Within rev-vdW-DF2//r²SCAN+rVV10, the ligand transfer F* + CH3COCl → Cl* + CH3COF, which hands Cl to a top Ga atom (originally bonded to 3 F and 2 O) on fluorinated β-Ga2O3(010), with 11.6 F per nm² (1.37 nm² cell) (remark: not checked against measurements; the ligand ends on another atom; the surface is metastable, as it has a lower form) is found to have a reaction energy from the deepest bound state found to the separated products of 0.86 eV. Within rev-vdW-DF2, a parallel bilayer of H-WTe2 on SnS2 sliding from AbC AbA to AbC BcB stacking (sites lettered from the bottom, anions in capitals, strained to a common lattice) (remark: not checked against measurements; rough, as the gap is nearly or fully closed; sensitive to the choice of valence shells) is found to have an interlayer binding energy (in AbC BcB stacking) of 21.14 meV/Å², a sliding barrier (out of AbC BcB stacking) of 26.61 meV per unit cell, a sliding barrier per area (out of AbC BcB stacking) of 2.376 meV/Å², a sliding barrier (out of AbC AbA stacking) of 15.75 meV per unit cell and a peak interlayer shear stress (out of AbC BcB stacking) of 536 MPa. Interstitial Cr in Si2CN4 (Aea2) was studied in DFT-r2SCAN, where its Cr–C nearest-neighbour bond length for charge -4 equals 1.95 Å. CF3C(O)CC(CF3)O* dissociating to CF2C(O)CC(CF3)O* + F* on Al/Cu-terminated η2-CuAl(001) (b < c < a) was studied in harmonic transition-state theory on r²SCAN+rVV10//rev-vdW-DF2 (remark: the same calculation in rev-vdW-DF2 missed its lab check on barriers), where its log₁₀ of the forward rate constant kf (s⁻¹) at 200 °C equals 10.6, its log₁₀ of the forward rate constant kf (s⁻¹) at 300 °C equals 11.0, its log₁₀ of the forward rate constant kf (s⁻¹) at 400 °C equals 11.2 and its log10 kb (s⁻¹ per site, unit coverages) at 300 °C equals -6.5. Within DFT-r2SCAN, a Zn atom (bonded to 5 O; 3.78 Å from the defect) at interstitial H (charge -1; as a hydroxyl; nearest metals Ga at 2.3 Å, Zn at 2.4 Å, Ga at 2.6 Å, Ga at 2.7 Å and Zn at 2.8 Å) in gallium zinc oxide (amorphous, 1 Ga per 2 Zn) (remark: not checked against measurements; a learned potential made the glass; it may ionize in a larger cell; metals trap two of the electrons, and in HSE06 such forms are almost never as stable as charge +1; without the cell's charged background, about 0.2 eV higher per unit of positive charge; with the core hole its sign may differ) is found to have an initial-state ΔBE(Zn 1s) vs. the Zn mean in the defect-free film of 0.25 eV and an initial-state ΔBE(Zn 1s) vs. the same atom without the defect of -0.05 eV. Y substituting for Ta at a ⟨100⟩ edge dislocation in tantalum (Im-3m, No. 229) (dislocation with b = ⟨100⟩ lying along ⟨011⟩ in the (011) slip plane, defect–image distance 9.3 Å along the line) was studied in DFT-PBEsol, where its dNN(Y) in the bulk equals 2.94 Å and its Löwdin partial charge of Y in bulk material equals -0.34 e. Within rev-vdW-DF2, the reaction AlH2(iPr-amd)* → AlH(iPr-amd)* + H* on Al-terminated Ni2Al3(10-11) (iPr-amd: N,N'-diisopropylacetamidinate) (remark: this method missed its lab check) is found to have a forward activation barrier from the adsorbed reactant of 0.47 eV and an apparent activation barrier, referenced to the gas-phase reactant of -1.66 eV. Substitutional O on the Ge site at the I3 (T2) (0001) stacking fault in germanium (P6_3/mmc, No. 194) (q = 0) was studied in r²SCAN (VASP), where its Q_Bader(O), site nearest the fault plane equals -1.2 e, its closest oxygen–germanium contact at the position nearest the plane of the fault equals 1.857 Å, its off-center displacement of O at the site closest to the fault plane equals 0.95 Å, its Bader charge on O in the bulk-like region far from the fault equals -1.2 e, its d_min(O–Ge) far from the fault equals 1.858 Å and its off-center displacement of O far from the fault equals 0.92 Å. Within LC-ωPBE-D3(BJ)/SMD//B3LYP-D4, the aqueous reaction in which the HO2⁻ anion oxidizes the germanium–silicon bond of the SiGe model cluster Ge(SiH3)(OH)F-SiH3 (extra explicit H2O: 3, etchant: 1 mol/L, reaction type: multistep oxidation) (remark: this method missed its lab check; ωB97M-V's barriers for Ge and SiGe are far above those from measured etch rates) is found to have a Gibbs free energy of activation ΔG‡ at 25 °C for the greatest climb from the reactants or any previously reached minimum (whether or not on the path) of 58.7 kJ mol⁻¹ and a base-10 logarithm of the per-bond Eyring rate in s⁻¹ at 25 °C and an etchant concentration of 1 mol L⁻¹ of 2.5. Within PBEsol ΔSCF on r²SCAN+rVV10 geometries, an O atom (in C4H10AlO; bonded to C and Al, and to Zr of the surface) of the adsorbed product of the step O-H* + AlMe2(OiPr) → O-AlMe(OiPr)* + CH4 on hydroxylated (001) surface of monoclinic ZrO2 with 7.5 bridging OH groups per nm² (adsorption density 0.93 nm⁻²) (remark: not checked against measurements; the product may have lower forms) is found to have an O 1s binding energy shift relative to O bonded to C and Al in gas-phase AlMe2(OiPr) of -0.78 eV. Within r²SCAN+rVV10, the reaction N-H* + Ti(OEt)4 → N-Ti(OEt)3* + EtOH (first ligand exchange) on β-Si3N4(0001) with 6.0 NH2 and 6.0 NH per nm² (1.50 nm² cell) is found to have a change in zero-point energy from the adsorbed initial state to the transition state of -0.13 eV, a zero-point vibrational energy (ZPVE) correction to the transition state energy with respect to the isolated reactants of -0.09 eV, a zero-point energy correction to the adsorption energy before reaction of 0.04 eV and a change in zero-point energy from isolated reactants to isolated products of -0.01 eV. Within rev-vdW-DF2, the reaction NH* → H* + N* on Al/Co-terminated CoAl(110) precovered with 6.6 Al(CH3) per nm² (simulation cell of 0.91 nm² in the surface plane) (remark: this method missed its lab check on clean surfaces' barriers; an adsorbed state may be short-lived; the barrier may be too high, as the path starts above the reactants' lowest state; the layer rearranges into a higher form than its reference, and a lower one may exist) is found to have a forward activation barrier from the adsorbed reactant of 1.88 eV. An In atom (bonded to 6 O; 3.93 Å from the defect) (the lower in coupling of 2 such) at an O vacancy with one H 2.8 Å away (charge -1; as H on metal; the missing O was bonded to 2 In, 1 Ga and 1 Zn; the metals nearest to the vacant site are In at 1.5 Å, In at 2.1 Å, Zn at 2.2 Å, Ga at 2.2 Å and Ga at 3.4 Å) in In-Ga-Zn oxide (amorphous, 3:1:2 metal atomic ratio) was studied in HSE06 on r²SCAN geometries (remark: such values missed their lab check, which had only other elements; a learned potential made the glass; metals trap two of the electrons, and in HSE06 such forms are almost never as stable as charge +1), where its C_Q(¹¹⁵In) equals 250 MHz. Within DD-r²SCAN, a substitutional copper impurity at the titanium site in rutile (titanium dioxide) (μ_tot(q = 0) = 3 μB, μ_tot(q = -1) = 2 μB) (remark: the same atoms are lower as another defect; depends on the cell's size; such values missed their lab check) is found to have an effective phonon frequency ħΩ for charge state 0 in the 0/-1 configuration coordinate diagram of 30 meV, a ΔE_rel at q = -1, initial geometry q = 0 of 1.17 eV, a SHR in charge state -1, from the geometry of charge state 0 of 32, an effective phonon frequency ħΩ for charge state -1 in the 0/-1 configuration coordinate diagram of 32 meV and a 0 K emission peak width (FWHM) for capture of a CBM electron by the 0 charge state of 0.49 eV. C_O-H complex near the a-SiO2/a-InGaZnO4 interface (at a depth of 2.5 Å in amorphous InGaZnO4 from interface 2) was studied in DFT-HSE06 (remark: one site in one model; one charge is only metastable; the glass itself may hold the carrier; the passivant doesn't stay bonded at the defect; includes a wider rearrangement of the stack; an unsure charge correction; this method missed its lab check), where its Et − Ev (+7/+6), a-InGaZnO4 equals 2.75 eV. The band of the skeletal bend at Si bonded to C, two O and Si (the 2nd highest in wavenumber of 3 such; one mode per cell) at the reacting site after the step Si-H* + SiPh(OMe)3 → Si-SiPh(OMe)2* + MeOH on H-terminated Si(100)-(2×1) (one H per dimer atom) (lateral cell size 1.2 nm²) was studied in DFT-PBEsol (remark: not checked against measurements; the product may have lower forms; rough, from few k-points), where its integrated IR absorption intensity per cell, summed over both in-plane polarisations equals 23 km/mol. Within binary-encounter-Bethe (BEB) theory on G0W0 levels//ωB97X-D3(BJ), gaseous GeI3 (name: triiodogermyl radical) (remark: not checked against measurements) is found to have an electron-impact TICS at 70 eV of 20.0 Å², an electron-impact TICS at 100 eV of 18.0 Å², an electron-impact TICS at 200 eV of 12.8 Å², an electron-impact TICS at 500 eV of 6.93 Å² and an electron-impact TICS at 1000 eV of 4.06 Å². initially bare Cu2O(111), after adsorbing 7.3 HBr per nm² (1.24 nm² cell) was studied in r²SCAN+rVV10 (remark: a rebuilt layer, which a real surface needn't reach; from a provisional projection), where its arithmetic mean of the Br-Cu ICOHP over added Br atoms bonded to 2 Cu equals -1.87 eV and its ICOBI_avg (Br–Cu) for added Br with 2 Br–Cu bonds equals 0.31. Within TASK on r²SCAN geometries, Nb-substituted rutile GeO2 (P42/mnm) ([Nb] = 7.5×10²⁰ cm⁻³, 2.08% of Ge sites) (periodic dopants in the neutral charge state, lattice vectors of the r2SCAN-relaxed undoped host, spin-orbit effects omitted) (remark: not checked against measurements) is found to have a conduction band velocity renormalization v/v_undoped at the nominal Fermi level for one electron per dopant (corrected for Brillouin-zone folding) of 0.97, an unfolded conduction band (CB) weight at the Fermi level for an electron density equal to the dopant density of 96 %, a proportion of conduction-band wavefunction weight on Nb sites at EF assuming one electron per dopant of 0.3 % and a replaced-atom character of the undoped conduction band at the energy corresponding to a filling of one electron per dopant of 1.2 %. Within RPBE//rev-vdW-DF2, CH3CH2I(a) → CH2CH2I(a) + H(a) on the Ir(111) surface with a preadsorbed chlorine density of 7.8 atoms/nm² (simulation cell of 1.03 nm² in the surface plane) (remark: the barrier may be too high, as the path starts above the reactants' lowest state; the layer rearranges into a higher form than its reference, and a lower one may exist; the search may have missed a lower arrangement of the layer; the reactant is unbound in this method, so this means little) is found to have a forward activation barrier from the adsorbed reactant of 1.26 eV. Within HSE06 on r²SCAN+rVV10 geometries, zb-AlN:Zn,Sn with Zn on 12.5% and Sn on 12.5% of cation sites (zero stress, one Al36Zn6Sn6N48 special quasirandom structure (SQS)) (remark: not checked against measurements) is found to have an E − Ewz of 5.0 meV per formula unit. A substitutional aluminum impurity at the hafnium site complexed with a substitutional niobium impurity at the hafnium site in monoclinic hafnium oxide (charge -1, spin 1/2, about C1 symmetry, nucleus: Nb with 7 O at 2.02 to 2.25 Å, part of the defect and with the most spin) was studied in PBEsol on HSE06 geometries (remark: not checked against measurements), where its ⁹³Nb quadrupole coupling constant e²Qq/h equals 100 MHz. yttrium interstitial in amorphous ZrO2 (charge state q = +3, arithmetic mean over cells) was studied in DFT-r2SCAN (remark: a learned potential made the glass), where its Q_Bader(Y) at the saddle point of the migration path equals 2.19 e, its total magnetization at the diffusion saddle point equals 0.0 μB, its shortest interatomic distance to Y at the migration transition state equals 2.10 Å and its strain energy of the glass at the transition state of migration equals 7.13 eV. the aqueous conversion of [Ce(C4H4O5)(H2O)6]⁺ (tricapped trigonal prismatic, doublet, ligand bound by 1 alcohol OH and 2 carboxyl O, protonated at coordinated alcohol O) to [Ce(C4H4O5)(H2O)6]⁺ (square antiprismatic, doublet, ligand bound by 2 carboxyl O, protonated at alcohol O) (ligand, in any protonation state: L-malate) was studied in PBE0-D3(BJ)/SMD//B3LYP-D4 with no outer waters (remark: not checked against measurements), where its ΔG⦵ at 25 °C equals 5.0 kJ mol⁻¹.